DFT results

Task: estimate the r2SCAN result for the V<sub>2</sub>Nb<sub>2</sub>BaO<sub>11</sub> (0001) surface [R-3m] (outermost layer half a layer of Ba, subsurface O, from the bulk band edges).
Answer: ionization energy 5.6 eV

Task: estimate the r2SCAN result for the Al<sub>3</sub>CoMn<sub>2</sub> (100) surface [P4/mmm] (outermost layer half a layer of Al, subsurface Mn<sub>2</sub>Co).
Answer: E<sub>surf</sub> 2.2 J/m^2

Q: What does r2SCAN give for neutral Vac<sub>Mg</sub> in SrMgS<sub>2</sub>O<sub>8</sub> [R-3] (Mg-rich)?
A: The E<sub>f</sub> is 11.2 eV.

Task: estimate the HSE06 result for the La<sub>2</sub>CF<sub>2</sub> (01-11) surface [P-3m1] (outermost layer F, subsurface La, from the bulk band edges).
Answer: ionization energy 3.5 eV

Task: estimate the HSE06 result for C on B's site next to a vacancy of N in h-BN [P63/mmc] (remark: C_B–v_N can rearrange into a lower defect).
Answer: (+2/+1) double donor level above the valence band 1.02 eV, (+2/+1) double donor level below the conduction band 4.53 eV, (+1/0) donor level above the valence band 2.41 eV, donor ionization energy (+1/0) 3.14 eV, (0/-2) transition level above the valence band 3.91 eV and (0/-2) transition level below the conduction band 1.64 eV

Q: What does HSE06 give for the HfBa<sub>2</sub>S<sub>4</sub> (101) surface [I4/mmm] (outermost layer half a layer of S, subsurface Ba, from the bulk band edges)?
A: The ionization energy is 5.2 eV.

Task: estimate the r2SCAN result for the AlGaZn<sub>3</sub>Se<sub>6</sub> (11-20) surface [R3] (outermost layer Se (out of Zn<sub>2</sub>Se<sub>3</sub>), subsurface Zn, from the bulk band edges).
Answer: ionization energy 6.0 eV

Q: What does r2SCAN give for the (101) surface of Mg3Pd4Ga [I4/mmm] (ending in half a plane of Pd over Ga)?
A: The WF is 4.5 eV.